Simulation summary

PET-OMat-S (machine-learned potential) run on ZnLiN (R3m) finished: elastic stiffness constant C44 = 19.98 GPa, isotropic Poisson ratio (VRH) = 0.297, longitudinal wave speed c_L in a polycrystal = 4.490 km s⁻¹, v_t (polycrystal) = 2.415 km s⁻¹, elastic Debye temperature θ_D = 347.4 K
PET-OMat-S (machine-learned potential) run on AlGa2CdLa (I-4m2) finished: elastic stiffness constant C44 = 37.04 GPa, isotropic Poisson ratio (VRH) = 0.283, longitudinal wave speed c_L in a polycrystal = 4.136 km s⁻¹, v_t (polycrystal) = 2.274 km s⁻¹, elastic Debye temperature θ_D = 269.8 K
SevenNet-0 (machine-learned potential) run on Ca2LaTaO6 (R-3) finished: elastic stiffness constant C44 = 47.64 GPa, isotropic Poisson ratio (VRH) = 0.302, longitudinal wave speed c_L in a polycrystal = 5.791 km s⁻¹, v_t (polycrystal) = 3.084 km s⁻¹, elastic Debye temperature θ_D = 418.4 K
PET-OMat-S (machine-learned potential) run on NiTiP (P-6m2) finished: elastic stiffness constant C44 = 91.64 GPa, isotropic Poisson ratio (VRH) = 0.294, longitudinal wave speed c_L in a polycrystal = 6.954 km s⁻¹, v_t (polycrystal) = 3.756 km s⁻¹, elastic Debye temperature θ_D = 528.0 K
PET-MAD-S 1.6 (machine-learned potential) run on Cu4Ru (I4/mmm) finished: elastic stiffness constant C44 = 101.1 GPa, isotropic Poisson ratio (VRH) = 0.337, longitudinal wave speed c_L in a polycrystal = 4.949 km s⁻¹, v_t (polycrystal) = 2.454 km s⁻¹, elastic Debye temperature θ_D = 358.0 K
PET-MAD-S 1.6 (machine-learned potential) run on Al2InPSb2 (P3m1) finished: elastic stiffness constant C44 = 25.61 GPa, isotropic Poisson ratio (VRH) = 0.289, empirically estimated Vickers hardness = 4.085 GPa, longitudinal wave speed c_L in a polycrystal = 4.563 km s⁻¹, v_t (polycrystal) = 2.486 km s⁻¹, elastic Debye temperature θ_D = 271.8 K
LDA run on BiGaO3 (R-3) finished: elastic stiffness constant C44 = 32.35 GPa, isotropic Poisson ratio (VRH) = 0.243, longitudinal wave speed c_L in a polycrystal = 3.543 km s⁻¹, v_t (polycrystal) = 2.066 km s⁻¹, elastic Debye temperature θ_D = 282.6 K
r2SCAN run on MoSi2-type Al2Fe finished: elastic stiffness constant C44 = 191.0 GPa, maximum zone-centre phonon frequency ω_max of the modelled cell = 486.3 cm⁻¹, isotropic Poisson ratio (VRH) = 0.183, longitudinal wave speed c_L in a polycrystal = 8.358 km s⁻¹, v_t (polycrystal) = 5.207 km s⁻¹, elastic Debye temperature θ_D = 737.7 K